Calculated properties

r²SCAN+rVV10 gives a full inhibitor layer of methoxytrimethylsilane (bound by SiMe3(OMe) → SiC4H11O* + ½ H2) on bare tungsten(110) (supercell area 1.48 nm², surface density 2.7 molecules per nm²) (remark: a molecule has in effect broken) a mean d_C-W at the adsorbate-surface interface of 2.32 Å, a mean d_O-W at the adsorbate-surface interface of 2.27 Å, a mean d_Si-W at the adsorbate-surface interface of 2.73 Å, a mean q_B of the largest adsorbed fragment of each molecule of -0.79 e and a shift in the slab cell's dipole moment on inhibitor coverage, relative to the uninhibited surface (positive end towards vacuum counted as positive) of 1.86 e Å.